Simulation summary

According to DFT-r2SCAN, GaAsO4 (C2221) has a total magnetic moment per atom of 0.0 μB/atom.